K2GeCl6 (I4/m)
functional: DFT (PBEsol)
electron effective mass: 0.53 m_e

SnBr2I2 (C2/c)
functional: PET-OMAD-S+D3(BJ) (machine-learned potential)
lowest optical phonon at the zone centre (negative if imaginary): 22.11 cm⁻¹

diaboleite (H4Pb2CuO4Cl2)
functional: LC-ωPBE
magnetic moment: 0.08 μB/atom

CoGe2F6 (P-1), on the lattice of CrGe2F6
functional: r2SCAN+rVV10
largest spin moment on one atom: 2.770 μB